sigma-5 (310)[001] symmetric tilt grain boundary in fcc Al with Ga impurity, 1 solute atom per 1.01 nm² by RPBE (remark: the same calculation in r2SCAN missed its lab check) => segregation energy from a substitutional site in bulk Al (negative if bound) (most stable site) -0.17 eV